Computed values

compound	space group	functional	result
tetragonal CaLa$_{2}$Ru	#123	optB88-vdW	atomic volume 31.7 Å³ per atom
rhombohedral MgHgO$_{2}$	#166	r2SCAN	elastic stiffness coefficient c$_{13}$ 56.15 GPa; elastic stiffness coefficient c$_{33}$ 438.2 GPa; elastic stiffness coefficient c$_{44}$ 2.60 GPa; Poisson's ratio ν$_{H}$ in the Hill approximation 0.381
triclinic Ga$_{2}$SeS$_{3}$	#1	DD-r2SCANH	calculated bandgap 2.33 eV
tetragonal HfRhAu$_{2}$	#123	PBEsol+SOC	D(E) averaged from about 0.2 eV below to about 0.2 eV above E$_{F}$ 0.866 states/eV per atom; Fermi velocity averaged over the Fermi surface 2.539 10⁵ m/s